Calculated properties

bare Ni(111) surface, ordered monolayer of the thiol C11H22S (R-SH → RS* + ½ H2, R = undec-10-enyl), surface density 5.5 molecules per nm², 2 in each cell / r2SCAN+rVV10 on rev-vdW-DF2 geometries (remark: not checked against measurements; uncertain by about 0.2 μB) / m_spin(coated FM slab) − m_spin(uncoated FM slab) -0.3 μB per molecule
bare Co(0001) surface, ordered monolayer of the thiol C6H5F9S (R-SH → RS* + ½ H2, R = 1H,1H,2H,2H-perfluorohexyl), surface density 3.17 molecules per nm², 1 in each cell / BEEF-vdW on rev-vdW-DF2 geometries (remark: not checked against measurements; uncertain by about 0.2 μB) / m_spin(coated FM slab) − m_spin(uncoated FM slab) -0.5 μB per molecule